First-principles data

Q: What does GGA-PBEsol give for TiAl2 in I41/amd?
A: The D(E) averaged from about 0.4 eV below to about 0.4 eV above E_F is 0.457 states/eV per atom.